LaSnPb2 [P4/mmm] by WC (remark: doubtful: it includes the strain energy of another functional's geometry) -> E_mix (ref. LaPb3 and LaSn3, both Pm-3m) 6.966 meV atom⁻¹
MgBi2O6 [P42/mnm], (100) surface, 4.9 Å film by LAK -> CBM depth below vacuum 7.0 eV
NiFe [R-3m] by DFT-PBEsol -> lattice parameter a 2.471 Å, lattice parameter c 12.21 Å
NiCoAl (110) surface [F-43m], 3.9 Å thick by DFT-PBE -> mean nearest-neighbour distance 2.328 Å, slab thickness d between the centres of the outermost atoms 2.170 Å, min. internuclear distance 2.314 Å
Si6Sn3GeC2 [P3], neutral antisite Si on the C sublattice (Si_C) (site 1 of 2), 36 atoms/cell by HSE06@PBE -> calculated maximum gap around the Fermi energy 0.808 eV, calculated energy of the lowest unoccupied state relative to the highest occupied state 0.808 eV
NiAg [Pm-3m], (110) surface, 12.7 Å film by DFT-PBEsol -> mean nearest-neighbour distance 2.567 Å, slab thickness d between the centres of the outermost atoms 11.26 Å, min. internuclear distance 2.550 Å
hexagonal palladium silicide (10-10) surface, 16.7 Å thick by DFT-PBEsol (remark: doubtful: it includes the strain energy of another functional's geometry) -> specific surface energy 1.9 J/m²
NiSi (nickel monosilicide) [Pmmn] by RPBE -> DOS near EF (about ±0.2 eV) 0.302 states/eV per atom, ⟨vF⟩ 5.610 10⁵ m/s
SbTaS2Se2 [P-6m2], neutral antisite Sb on the Se sublattice (Sb_Se), 24 atoms/cell by DFT (LDA) -> DOS near EF (about ±0.4 eV) 0.325 states/eV per atom
SnCuO2 [P4mm], ultrathin sheet, layer number N = 1 by DFT (LDA) (remark: doubtful) -> work function φ 5.5 eV
InAlP2 [P1] by DFT-PBE -> lattice parameter a 4.046 Å, lattice parameter b 9.058 Å, lattice parameter c 10.70 Å
alpha-alane (aluminum hydride), (11-20)-oriented surface, 9.0 Å thick by PBE0@PBE -> ionization potential 7.7 eV
SrAg2 (110) surface [Imma], 8.0 Å thick by DFT-PBE (remark: doubtful: it includes the strain energy of another functional's geometry) -> specific surface energy 0.9 J/m²
Janus SnSSe, ultrathin sheet, N = 5 layers by PBE0@PBE -> calculated direct gap Eg,dir 1.991 eV
InGa3Al2P6 [P1], neutral P vacancy (V_P) (site 6 of 6), pure-element reservoirs, 24-atom supercell by DFT-PBE -> formation energy 3.3 eV
Bi5SbSeTe8 [P1], neutral antisite Te on the Bi sublattice (Te_Bi) (site 4 of 5), 30 atoms/cell by r2SCAN+D3(BJ) -> calculated energy of the lowest unoccupied state relative to the highest occupied state 0.000 eV
W2Mo2S3Se5 [P3m1] by rVV10 -> lattice parameter a 3.300 Å, lattice parameter c 25.77 Å
YScInN3 (010) surface [Imm2], 9.5 Å thick by PW91 -> CBM depth below vacuum 2.5 eV
SbGaSe2Te [Cm], ultrathin sheet, layer number N = 1 by r2SCAN+D3(BJ) -> calculated electronic band gap 0.0 eV
TaSn2S3Se3, substitutional Te on the S site (Te_S) (site 1 of 3) in a sheet, 1 in every 9 substituted by DFT-PBE -> substitution energy E_sub 0.6 eV
Mg3ZnO4 [Pm-3m] by DFT-r2SCAN -> V/N 9 Å³ per atom
WMoSTe3 [P3m1], neutral S vacancy, 24-atom cell by rVV10 -> average displacement of first-nearest-neighbor atoms away from the defect site -0.031 Å, largest displacement of a host atom 0.047 Å
Cd2HgZn2S5 [R3m] by DFT-r2SCAN -> lattice parameter a 4.005 Å, lattice parameter c 49.87 Å, mass density 5.153 g/cm^3, mean nearest-neighbour distance 2.430 Å, min. internuclear distance 2.325 Å
MoRu3 [P63/mmc] by DFT (LDA) -> DOS near EF (about ±0.4 eV) 0.907 states/eV per atom